compound; space group; case; functional; remark; result
beta-Ge3N4; #176; Mn atom occupying a Ge lattice site, substituted fraction x = 1/18; DFT (LDA); doubtful: it includes the strain energy of another functional's geometry; energy of substitution 1.61 eV
Rh6Zn5B; Immm; (001) surface, 18.4 Å film; vdW-DF2; -; work function Φ 5.00 eV